First-principles data

Crystal, System, Theory, Remark, Result
Si3Ge (space group P-4m2) in which Tl replaces 3.12% of the Ge atoms (3.8×10²⁰ cm⁻³), "ordered alloy, periodic array of neutral dopants, at the undoped r2SCAN lattice, no spin-orbit coupling", HSE06 on r²SCAN geometries, not checked against measurements, p/NA 1; calculated undoped host band gap 0.905 eV
Si3Ge (P-4m2) with Tl on 4.17% of the Si sites (1.5×10²¹ cm⁻³), "ordered alloy, periodic array of neutral dopants, site beside 2 Si and 2 Ge, at the undoped r2SCAN lattice, site symmetry mm2, no spin-orbit coupling", TASK on r²SCAN geometries, "not checked against measurements; another form is close in energy, and other methods may prefer it", p/NA 1
"C-substituted GaP (F-43m, 3.12% C occupancy on the P site, 7.7×10²⁰ cm⁻³)", "periodic array of neutral dopants, at the undoped r2SCAN lattice, no spin-orbit coupling", HSE06 on r²SCAN geometries, not checked against measurements, p/NA 1; calculated undoped host band gap 2.262 eV